Calculated properties

gas-phase dissociation Co(CO)(NO)(thf) → Co(CO)(thf) + NO, thf: tetrahydrofuran
functional: PBE0-D3(BJ)//ωB97X-D3(BJ)
remark: not checked against measurements
bond dissociation energy at 0 K: 1.91 eV

gas-phase dissociation SeMe(NiPr2) → SeMe + NiPr2
functional: ωB97M-V//ωB97X-D3(BJ)
remark: not checked against measurements
bond dissociation energy at 0 K: 1.94 eV